GaAlAsP (space group Cm, #8) by SevenNet-0 (machine-learned potential) → atomic volume 22.1 Å3/atom
BaTe2O6 (space group Cmcm, #63) by MACE-MPA-0 (machine-learned potential) → atomic volume 15.7 Å3/atom